Calculated properties

At the r²SCAN level, the point defect N_O in melt-quenched amorphous O-In (40 at.% In, balance O) (site-averaged, EF − E_VBM = 0, reservoirs: N2 molecules and O2 molecules) (remark: the same calculation in HSE06 failed its lab check; a learned potential made the glass) shows a formation energy in charge state +1 of 4.00 eV, a formation energy in charge state 0 of 4.85 eV and a formation energy in charge state -1 of 5.77 eV.
At the r²SCAN + spin-orbit coupling level, Y2Co2Zn3 [C2/m] shows a magnetocrystalline anisotropy constant of 0.068 MJ/m³ and an E_MAE of 0.026 meV per magnetic atom.
According to GW (G0W0 from r²SCAN), tetragonal double perovskite Sr2ZnWO6 has a calculated Eg^dir of 5.07 eV, a renormalisation factor Z at the valence-band maximum of 0.76, a quasiparticle renormalization factor Z at the CBM of 0.80, a calculated E_gap with SO coupling of 5.03 eV and a calculated smallest same-k valence-to-conduction gap with SOC of 5.04 eV.
According to HSE06, the point defect Br_N in melt-quenched amorphous Si3N4 (remark: this method failed its lab check in oxides; a learned potential made the glass; the carrier often lies away from the defect) has a site-to-site standard deviation of the ε(+1/0) transition level relative to the valence band maximum of 0.66 eV.
According to r²SCAN+rVV10 with HSE06 band edges, P4/nmm LaOBr(001) on P4/nmm PbClF(001) (remark: this method missed its lab check) has a barrier height for electrons going from the substrate to the film of 1.37 eV.
At the r²SCAN level, TiVPt2 [P4/mmm] shows a density of states at the Fermi level of 0.61 per eV per atom.
According to r²SCAN + spin-orbit coupling, FeRuIr2 [P4/mmm] has a magnetocrystalline anisotropy constant of -5.99 MJ/m³ and an E_MAE of -2.0 meV per magnetic atom.
At the r²SCAN level, La4YIn [P21/m] shows a magnetization M of 0.00 Bohr magnetons per atom.